Computed values

monoclinic ZrTiSi2 (P21/m, monoclinic), (010) surface plane, film 5.6 angstroms in thickness by DFT (LDA) => work function 4.2 eV
rock-salt NbC (Fm-3m), (001) surface, 11.2 Å film by DFT (PBE) => work function 3.7 eV [measured: NbC (Fm-3m): work function = 4.02 eV (298 K)]